DFT results

a single Os adatom on TiN(111), with a full layer of O in the places of the next N was studied in transition-state theory on r2SCAN+rVV10 (remark: this method missed its lab check on barriers; the adatom is metastable, as it's lower once it enters or rearranges the surface; an idealized termination), where its hopping rate per path in the easiest direction at 25 °C equals 0.26 s⁻¹, its hopping rate per path in the easiest direction at 100 °C equals 120 s⁻¹, its hopping rate per path in the easiest direction at 250 °C equals 140000 s⁻¹ and its hopping rate per path in the easiest direction at 400 °C equals 6.8e+06 s⁻¹.